defect chalcopyrite CdIn2Te4 (I-4) / HSE / computed minimum direct band gap: 1.564 eV; vs lab value: smallest direct gap 1.25 eV
WSeTe (P63mc, #186), +2% uniaxial strain along [11-20] / PBE+D3(BJ) / computed minimum direct band gap: 1.280 eV